RuSi2O6 [P21, no. 4] was studied in r²SCAN, where its mean atomic volume equals 12 Å3/atom. Within r2SCAN+rVV10, a (221) slab of ScHg2Sn [Cmcm, no. 63] is found to have an electron work function of 4.2 eV.